DFT results

Ti impurity in the Σ5 (001) twist GB of fcc Cu, one solute atom per 0.64 nm² by DFT-r2SCAN (remark: this method missed its lab check) -> E_seg,min (from a bulk Cu substitutional site, negative if bound) -0.30 eV